DFT results

Within harmonic transition-state theory on RPBE//rev-vdW-DF2, the surface step CH3OH* + Cl* → CH3O* + HCl* on the (211) face of rhodium (remark: freeing the products takes more than this barrier; only an estimate, as no saddle converged; a reactant or product has no intact minimum) is found to have a log10 of the forward rate constant in s⁻¹ (200 °C, per site at unit coverages) of 0.7, a log10 of the forward rate constant in s⁻¹ (300 °C, per site at unit coverages) of 2.9 and a log10 of the forward rate constant in s⁻¹ (400 °C, per site at unit coverages) of 4.5.
Within r2SCAN+rVV10, initially clean rutile TiO2(110) with 1.7 O atoms per nm² each replaced by 2 F atoms (1.15 nm² cell) (remark: a rebuilt layer, which a real surface needn't reach; sensitive to the slab's thickness) is found to have a shift of the vacuum level from the unmodified surface (against the potential deep in the slab) of 0.62 eV.
the ligand exchange [Hf(SO4)(OH)2(H2O)3] + HSO4⁻ + H⁺ → [Hf(SO4)2(H2O)4] + H2O in water (ligand, in any protonation state: sulfate) was studied in ωB97M-V/SMD//B3LYP-D4 with 12 explicit outer waters (remark: not checked against measurements, and ωB97M-V/SMD's mean absolute error on binding constants is 1.8 log units), where its log10 of the equilibrium constant at 25 °C equals 11.5 and its standard Gibbs energy of reaction at 25 °C equals -65.6 kJ/mol.
A Zn atom (bonded to 4 O; 2.83 Å from the defect) at interstitial H (charge -1; as a hydroxyl; nearest metals Zn at 2.2 Å, Ga at 2.2 Å, Ga at 2.6 Å, Zn at 2.8 Å and In at 3.1 Å) in amorphous form of InGaZnO4 was studied in LAK on r2SCAN geometries (remark: such values missed their lab check; a learned potential made the glass; metals trap two of the electrons, and in HSE06 such forms are almost never as stable as charge +1; includes a lasting rearrangement of the glass), where its quadrupole coupling C_Q of ⁶⁷Zn equals 29.4 MHz.
Si3H8(a) → SiH3SiH2(a) + SiH3(a) on the (110) face of CsCl-prototype RuSi terminated by both Ru and Si was studied in harmonic transition-state theory on optB88-vdW//rev-vdW-DF2 (remark: the same calculation in rev-vdW-DF2 missed its lab check on barriers; a bond is so stretched that an adsorbate may be little more than its pieces; the barrier may be too low, as DFT didn't follow the whole path; it probably has a faster way to split), where its log10 of the backward rate constant in s⁻¹ (300 °C, per site at unit coverages) equals 3.9.
Within HSE06 hybrid DFT, a near-interface N dangling bond back-bonded to two Si for Si3N4 on Si(001) (1.4 Å into the amorphous Si3N4 from interface 2) (remark: one site in one model; shallow levels aren't counted) is found to have a stable charge across the gap of Si of -1 e.
A defect pair of H at an interstitial site and a N-site vacancy in wurtzite GaN (charge +1, spin 1/2, about Cs symmetry, nucleus: N with 4 Ga at 1.92 to 1.95 Å, 1.92 Å from the atom with the most spin, mean of 4 alike) was studied in HSE06 hybrid DFT (remark: this charge is never the stable one), where its net p spin on the atom (in its PAW sphere) equals 0.034 electrons.
Within r2SCAN+rVV10, wurtzite AlN with Lu on 33.3% of the cation sites ((0001) film at 0% biaxial strain, one quasi-random Al32Lu16N48 cell, uniform polarization reversal through the layered hexagonal structure) (remark: not checked against measurements) is found to have a switching barrier of 317.4 meV per formula unit, an energy of the reversed state relative to the start, with the dopants left in place of 1.9 meV per formula unit and a spontaneous polarization (half the charge switched along c) of 109.2 μC/cm².
Within r2SCAN+rVV10, P42/nmc tetragonal ZrO2, Mn on 6.25% of cation sites, compensating O vacancies on 3.12% of O sites (stress-free, one quasi-random Zr30Mn2O62 cell) is found to have a volume per cation site of 33.42 Å³ and a net spin moment of the cell (from a start with parallel spins) of 10 μB.
The etch step (*Si)CF3 → *SiF + CF2(g) (CF2 leaving; once the site has reacted with 2 F2; C in place of the reacting Si atom) on F-Si(100) surface (2×1, 1 F on each dimer atom) (1.18 nm² cell) was studied in r2SCAN+rVV10 (remark: may include the relief of strain in an etched pit; other bonds change too), where its length of the new Si-F bond in the product equals 1.61 Å.
Within transition-state theory on r2SCAN+rVV10, the reaction Si-N + HF → Si-F + H-N of one molecule with one Si-N bond in amorphous Hf2Si2O5N2 network (at one 1.7 Å bond picked as typical, with the attacked Si bonded to 2 O and 2 N, and the leaving N to 3 Si at angles of 122° and 123° to the bond) (remark: not checked against measurements; a learned potential made the glass; other bonds change too; the search is unsure in glasses with a metal; the attacked bond doesn't fully break; a higher saddle may lie on the way; no tunnelling or back reaction) is found to have a log10 of the rate per bond in s⁻¹ (in equilibrium with the gas at 1 bar, 400 °C) of -1.7 and a log10 of the rate per bond in s⁻¹ (in equilibrium with the gas at 1 bar, 900 °C) of 1.4.
Within r2SCAN meta-GGA, polar o-ZrO2 with 6.25% of the cations replaced by Ce ((001) film at 0% biaxial strain, one quasi-random Zr30Ce2O64 cell, uniform polarization reversal through the tetragonal structure) (remark: the same calculation in r2SCAN+rVV10 missed its lab check; real films switch at far lower fields) is found to have an intrinsic coercive field from the path's steepest slope (forward) of 8.4 MV/cm and an intrinsic coercive field from the path's steepest slope (backward) of 8.1 MV/cm.
Within RPBE, Co on Ni's site in NiAl [Pm-3m] (remark: not checked against measurements; it's magnetic in only some functionals) is found to have a formation energy relative to that of Co's most stable site (extreme Ni-rich limit, where a native defect costs no energy) of 0.00 eV, a formation energy relative to that of Co's most stable site (extreme Al-rich limit, where a native defect costs no energy) of 0.00 eV and a formation energy relative to that of Co's most stable site (chemical potentials midway between their two extremes) of 0.00 eV.
a Si dangling bond (backed by three N) with added H near the interface of SiO2 on Si3N4 (2.0 Å into the amorphous Si3N4 from interface 1) was studied in HISS (remark: one site in one model; a lower structure may be missing; not checked against measurements), where its binding energy (positive if bound) relative to a free H atom (charge 0 before and after) equals 4.18 eV, its binding energy (positive if bound) relative to a free H atom (Fermi level at the VBM of amorphous Si3N4) equals 2.66 eV, its binding energy (positive if bound) relative to a free H atom (Fermi level at mid-gap of amorphous Si3N4) equals 4.18 eV and its binding energy (positive if bound) relative to a free H atom (Fermi level at the CBM of amorphous Si3N4) equals 2.32 eV.
Within ωB97M-V/SMD//B3LYP-D4 with no outer waters, [Ga(NH3)(OH)(H2O)4]²⁺ dissolved in water (octahedral, singlet) is found to have a HOMO energy of -11.019 eV, a LUMO energy (may be a diffuse state) of 0.203 eV, a continuum solvation energy of -971.0 kJ/mol and a dipole moment (about the center of mass) of 8.25 D.
Within r2SCAN meta-GGA, orthorhombic PtSi [Pnma] (remark: not checked against measurements; the lattice has imaginary phonons at 295 K in one or more functionals) is found to have a Fermi surface area summed over both spins of 18.1 Å⁻², a mean Fermi velocity of 8.18 ×10⁵ m/s and a density of states at the Fermi level of 0.221 states/(eV atom).
A Hf dopant on a Si site in β-Si3N4 [P6_3/m, #176] (net spin 0 μB at charge 0 and 1 μB at charge -1) was studied in HSE06 + one-dimensional multiphonon theory (remark: near or past the s-wave limit, so it only shows fast capture; such values missed their lab check badly, and real capture can be far faster), where its direct multiphonon capture cross-section at 300 K (electron capture at charge 0) equals 4.5e-14 cm², its direct multiphonon capture cross-section at 150 K (electron capture at charge 0) equals 6e-14 cm², its direct multiphonon capture cross-section at 450 K (electron capture at charge 0) equals 3.8e-14 cm², its direct multiphonon capture coefficient at 300 K (electron capture at charge 0) equals 6.2e-07 cm³/s and its activation energy of the capture cross-section near 300 K (electron capture at charge 0) equals -0.01 eV.
tetragonal (P42/nmc) HfO2 with Ba on 3.12% of the cation sites and compensating vacancies on 1.56% of the O sites (clamped to the polar phase's (111) plane at +1% biaxial strain, in its own lowest orientation, one quasi-random Hf31BaO63 cell) was studied in DFT-LDA (remark: the same calculation in r2SCAN+rVV10 missed its lab check; the tetragonal cell is distorted, and is tetragonal only on average), where its energy relative to the polar Pca21 film equals 34.3 meV per formula unit.
Zn-Ti co-doped wurtzite AlN with 16.7% Zn and 16.7% Ti on the cation sites ((0001) film at +3% biaxial strain, one quasi-random Al32Zn8Ti8N48 cell) was studied in r2SCAN+rVV10 (remark: not checked against measurements), where its lattice constant a equals 3.259 Å and its lattice constant c equals 4.890 Å.
4 atomic planes of cubic (rock-salt) TiC(001) sandwiched between two fcc Rh(111) electrodes (listed from the bottom up, matched at 15:10:15 surface cells, strained by up to 1.4%, each crystal's close-packed rows turned from the last one's by 4° then 4°, the two leads twinned) was studied in LAK + Landauer transport (remark: the same calculation in r2SCAN missed its lab check on sharp joins of pure metals; an idealized interface), where its specific resistance equals 3.33 fΩ m², its mean electron reflection probability equals 88.2 % and its Landauer conductance per area equals 0.2650 ×10¹⁵ S/m².
The band of the Hf-Cl stretch of Cl bonded to Hf (the lower in wavenumber of 2 such; one mode per cell) at the reacting site after the step O-HfCl3* + N2H4 → O-HfCl2(NHNH2)* + HCl (earlier: HfCl4 binds at O-H and loses Cl as HCl) on α-cristobalite SiO2(101) with 4.9 single silanols per nm² (1.6 nm² cell) was studied in r2SCAN+rVV10 (remark: not checked against measurements; the product may have lower forms; less sure, as it couples to atoms that were held), where its infrared intensity (per cell, field normal to the surface) equals 4.7 km/mol.
gaseous SiMe2(SH) (name: dimethyl(sulfanyl)silicon) was studied in r2SCAN-D4//ωB97X-D3(BJ) (remark: not checked against measurements), where its vertical ionization energy equals 7.40 eV, its adiabatic ionization energy equals 6.37 eV, its vertical electron affinity equals 0.45 eV, its adiabatic electron affinity equals 1.21 eV and its anion vertical detachment energy equals 1.94 eV.
a pair of neutral Na and Xe atoms in vacuum (lowest electronic state found, relative to the separate atoms) was studied in scalar-relativistic Hartree-Fock (remark: not checked against measurements), where its interaction energy (2 Å apart) equals 4.616 eV, its interaction energy (2.2 Å apart) equals 2.518 eV, its interaction energy (2.4 Å apart) equals 1.416 eV, its interaction energy (2.6 Å apart) equals 0.839 eV, its interaction energy (2.8 Å apart) equals 0.531 eV and its interaction energy (3 Å apart) equals 0.360 eV.
Within ωB97M-V//PBE0-D3(BJ), the gas-phase reaction Mo(PF3)4 → Mo(PF3)3 + PF3 (remark: this method missed its lab check) is found to have a bond dissociation enthalpy at 298 K of 139.0 kJ/mol, a Gibbs energy of reaction at 298 K and 1 bar of 89 kJ/mol, a Gibbs energy of reaction at 500 K and 1 bar of 53 kJ/mol and a Gibbs energy of reaction at 700 K and 1 bar of 17 kJ/mol.
Vacancy-mediated Ni diffusion in HfN [Fm-3m, #225] (on N's site, paired with a vacancy of N) was studied in PBEsol on r2SCAN geometries (remark: the same calculation in r2SCAN missed its lab check), where its activation energy of diffusion at a fixed vacancy concentration equals 2.96 eV.
the short-circuited Ir/o-Hf0.5Zr0.5O2/Ir heterostructure (polar Pca2_1 phase, all layers (111)-oriented) (8 cation planes thick, ordered alloy, fcc Ir strained to fit the film, abrupt single-domain model, polarization counted from cubic fluorite, planes counted from the interface that the polarization points away from) was studied in r2SCAN+rVV10 (remark: not checked against measurements), where its mean cation Bader charge in cation plane 1 equals 2.60 e, its mean cation Bader charge in cation plane 2 equals 2.67 e, its mean cation Bader charge in cation plane 3 equals 2.67 e, its mean cation Bader charge in cation plane 4 equals 2.67 e, its mean cation Bader charge in cation plane 5 equals 2.67 e and its mean cation Bader charge in cation plane 6 equals 2.67 e.
Within RPBE on rescaled r2SCAN geometries, an excess carbon atom in a-Ta4N5 (in one cell, at the most stable site, with nearby atoms Ta 2.10, Ta 2.15, Ta 2.19, Ta 2.22, Ta 2.26 Å away, without zero-point energy) (remark: not checked against measurements; the glass itself settled at a site, which makes this unsure; a learned potential made the glass) is found to have a solution energy at the most stable site (per atom, from diamond) of 0.38 eV.
the gas-phase reaction Rh(dmap)3 + H2 → RhH(dmap)2 + Hdmap (dmap: 1-dimethylamino-2-propoxo) was studied in transition-state theory on ωB97M(2)//PBE0-D3(BJ) (remark: not checked against measurements; oxidative addition wasn't searched), where its log10 of the rate per molecule in s⁻¹ under 100 Pa of the co-reactant (200 °C) equals -4.1, its log10 of the rate per molecule in s⁻¹ under 100 Pa of the co-reactant (300 °C) equals -2.6 and its log10 of the rate per molecule in s⁻¹ under 100 Pa of the co-reactant (400 °C) equals -1.6.
V randomly substituted for Si in VSi2 [P6_222, #180] (3.2 per 100 lattice sites, or 5% of the Si sites) was studied in DFT (PBEsol), where its density equals 4.84 g/cm³ and its volume change from the perfect crystal with as many sites (uncertain by 0.5 points or more) equals 0.3 %.
the gas-phase dissociation ZnH(NEt2) → ZnH + NEt2 was studied in ωB97M-V//ωB97X-D3(BJ) (remark: not checked against measurements), where its bond dissociation energy at 0 K equals 3.04 eV.
An O atom (bonded to 2 Ga and 1 Zn at 1.80 to 2.03 Å) in amorphous gallium zinc oxide with an atomic Ga:Zn ratio of 2:1 (defect-free, quenched sample 2) was studied in r2SCAN meta-GGA (remark: such values missed their lab check; a learned potential made the glass), where its quadrupole coupling C_Q of ¹⁷O equals 3.84 MHz and its field-gradient asymmetry η equals 0.65.
Within optB88-vdW//rev-vdW-DF2, the reaction Ti(CH3CH(CH3)O)4(g) + 5 AlH3(N(CH3)3)(g) → TiAl(s) + 4 AlH2(CH3CH(CH3)O)(g) + 5 N(CH3)3(g) + 7/2 H2(g) (remark: this method missed its lab check, putting depositions too far uphill) is found to have an electronic reaction energy of 4.33 eV, a reaction free energy with each gas at 1 bar (200 °C) of -0.58 eV, a reaction free energy with each gas at 1 bar (300 °C) of -1.51 eV and a reaction free energy with each gas at 1 bar (400 °C) of -2.44 eV.